First-principles data

PtCo6CuAl8 in Pmmm, #47 by WC → density of states within about 0.4 eV of the Fermi level 0.431 states/eV per atom
WRuN in P4/nmm, #129, -2.4% uniaxial strain parallel to [100] by DFT (LDA) → density of states within about 0.2 eV of the Fermi level 0.724 states/eV per atom
Y2HfGeO7 in Cm, at 5 GPa by r2SCAN+rVV10 (remark: doubtful) → hole mass (harmonic mean over directions) 6.700 m_e
Ti4Cr2CN in P-3m1, #164 by SevenNet-0 (machine-learned potential) (remark: without LO-TO splitting) → highest zone-center phonon 594 cm⁻¹
CdInAlS4, 2D slab by PBE+D3(BJ) (remark: doubtful: it includes the strain energy of another functional's geometry) → formation energy -0.8 eV per atom
Zn2PF in P-6m2 by r2SCAN+D3(BJ) → volume 16 Å³ per atom
Mo2Co in Fm-3m, #225 by DFT-r2SCAN (remark: not the ground state; doubtful) → magnetic moment 0.5 μB per atom
InGaSSe, 2D slab by PBE+D3(BJ) → theoretical smallest direct gap 1.300 eV
ScGe2SbTe5 in P3m1, #156, (0001) plane strained biaxially by -0.5% by rev-vdW-DF2 → strain normal to the (0001) plane 0.416 %
Lu2GaAlO6 in C2/m, #12 by LAK → electron effective mass 0.41 electron masses
HfSnSe4 in P4/mmm, #123, at 2 GPa by DFT-PBE → volume 24 Å³ per atom
Gd2O2Se in P-3m1, #164, +1.5% uniaxial strain parallel to [0001] by SCAN → largest spin moment on one atom 6.838 μB
ordered Ge0.5Si0.5O2 in Imm2, #44, at 7.5 GPa by PET-OMat-S (machine-learned potential) → volume 16 Å³ per atom
ordered ZrS1.5Se0.5 in P-6m2, #187 by GFN1-xTB (tight binding) (remark: doubtful: it relaxed to a cell whose proportions differ from the given one's by over 8%) → density of states within about 0.4 eV of the Fermi level 0.570 states/eV per atom
AuCu3-type ScIn3 in Pm-3m, #221 by DFT-PBEsol → density 7.320 g/cm³, mean distance to the nearest neighbour 3.149 Å, lattice constant a 4.454 Å, mean distance from the Sc site to its 12 nearest neighbours 3.149 Å; vs experiment: a = 4.477 Å (Cu3Au type)
ScZr2C3 in I4/mmm, #139, (110) plane strained biaxially by +3% by CHGNet 0.3.0 (machine-learned potential) → energy relative to the unstrained cell 20.43 meV/atom, mean in-plane stress, positive in tension 8.060 GPa